Calculated properties

- BPSe4 (I-4), neutral P vacancy, 30-atom cell, from the pure elements: SevenNet-0 (machine-learned potential) defect formation energy 1.14 eV
- Sr2PdAg, (110) film, about 13 Å thick, with Cu for the outermost Ag: r²SCAN workfunction 2.42 eV
- Ge2 Mo1 Si6 W3 (#12), neutral antisite W on the Ge sublattice (WGe), vs. pure elements, 36 atoms/cell: r2SCAN+SOC (remark: doubtful: it includes the strain energy of another functional's geometry) defect formation energy 2.77 eV
- Al4 Co1 Ni2 Ru1 (#123), In at the Ru position (InRu), 1 in every 4 substituted: SevenNet-0 (machine-learned potential) energy of substitution 2.40 eV
- C3 Hf3 N2 Ti2 (#160), neutral H in an interstitial position (H$_\text{i}$), periodic cell with 40 atoms: BEEF-vdW DOS within ~0.4 eV of E$_F$ 0.267 states/eV per atom
- Ca4 In2 O1 (#141): SevenNet-0 (machine-learned potential) (remark: doubtful: it relaxed to a cell whose proportions differ from the given one's by over 8%) mean atomic volume 24.8 Å^3/atom
- Ag2 Au1 Cu3 In4 Sn2 (#42): DFT-LDA theoretical bandgap 0.00 eV
- Pt1 Ta1 (#129), Pd at the Pt position (PdPt), 1 in every 16 substituted: GGA-PBEsol DOS within ~0.4 eV of E$_F$ 0.507 states/eV per atom
- Ca1 N1 Ni1 P1(100) surface (#129), 9.0-Å-thick slab: HSEsol workfunction 3.27 eV
- Ga2Al5P7 (Imm2), Si substituting for Ga, 1 in 4: r2SCAN+rVV10 theoretical maximum gap around the Fermi energy 1.509 eV, theoretical HOMO-LUMO gap 0.000 eV
- Ag2 Ca1 Zn2 (#139), neutral Zn vacancy (VZn), vs. pure elements, 25 atoms/cell: PET-OMAD-S (machine-learned potential) defect formation energy 0.87 eV
- L12 TaRh$_3$, Al at the Rh position (AlRh), doped with 8.33% aluminum: WC DOS within ~0.4 eV of E$_F$ 0.521 states/eV per atom
- Ag1 Au1 In2 Te8 (#2): HSE12s theoretical bandgap 0.00 eV
- Al2PAs (Pca21), (100) surface, 6.8 Å film: r²SCAN E$_{surf}$ 0.41 J m-2
- Mo1 Nb2 Si2 (#127): HSE DOS within ~0.4 eV of E$_F$ 0.467 states/eV per atom
- Ag7 Cu2 (#12), neutral Ag vacancy (VAg) (site 2 of 4), periodic cell with 36 atoms: r²SCAN DOS within ~0.4 eV of E$_F$ 0.277 states/eV per atom